{"compound": "ZrPtGe", "space_group": "#216", "method": "HSE06", "calculated band gap [eV]": 1.58}
{"compound": "MnF2", "space_group": "#205", "system": "temperature: 300", "method": "Boltzmann equation in r2SCAN", "remark": "without scattering by spins", "mean lattice thermal conductivity in r2SCAN at 300 K [W/(m K)]": 3.4, "lattice thermal conductivity in its worst direction at 300 K by the Boltzmann equation in r2SCAN [W/(m K)]": 3.44, "ratio of the best direction's lattice thermal conductivity to the worst's at 300 K by the Boltzmann equation in r2SCAN": 1.00, "observed": "MnF2 (P42/mnm): thermal conductivity = 7.7 W/(m K) (single crystal, along a, 300 K)"}